According to r2SCAN ΔSCF, an O atom (neighbours Zn at 1.95 Å (which has 4 O), Zn at 2.04 Å (4 O), In at 2.21 Å (5 O), In at 2.23 Å (6 O)) in amorphous In-Zn oxide (In:Zn = 1:1) (defect-free, quenched sample 3) (remark: not checked against measurements; a learned potential made the glass) has a core-level O 1s binding-energy shift (relative to its element's mean in the defect-free film) of -0.16 eV.

According to DFT-LDA, polar orthorhombic (Pca21) HfO2 with Te on 3.12% of the cation sites (stress-free, one quasi-random Hf31TeO64 cell, single domain, axis 1 the long one and 3 along the polarization as counted from fluorite) (remark: not checked against measurements) has a piezoelectric constant d33 of -2.2 pm/V, a piezoelectric constant d31 of -1.7 pm/V, a piezoelectric constant d32 of -1.7 pm/V, a piezoelectric constant d15 of -1.9 pm/V, a piezoelectric constant d24 of 7.0 pm/V and a piezoelectric constant d33,f of a clamped film (along c) of -3.38 pm/V.

At the hybrid DFT (HSE06) level, C on O's site in rutile SnO2 [P42/mnm] (remark: this charge state isn't settled) shows a distance from the C atom to its nearest neighbour, O (charge +6) of 1.26 Å, a displacement of the C atom from the lattice site (charge +6) of 1.95 Å, a distance from the C atom to its nearest neighbour, O (charge +4) of 1.28 Å, a displacement of the C atom from the lattice site (charge +4) of 2.99 Å, a distance from the C atom to its nearest neighbour, O (charge +3) of 1.27 Å and a displacement of the C atom from the lattice site (charge +3) of 3.03 Å.

According to one-shot HSE06 on r2SCAN+rVV10 orbitals and geometries, a free-standing (001) slab of polar orthorhombic (Pca21) HfO2 with 6 cation layers (polar axis c, with 2 × (OH⁻ added on the positive face and H⁺ added on the negative face) per 26 Å² cell, faces named by its polarization as cut) (remark: not checked against measurements; the film left that phase as it relaxed, and what it became depends on the search) has an excess energy per surface area (mean of both faces, relative to the crystal and free H2O at 0 K) of 0.251 J/m² and an energy relative to the bulk monoclinic (P21/c) phase and free H2O at 0 K of 140.2 meV per cation.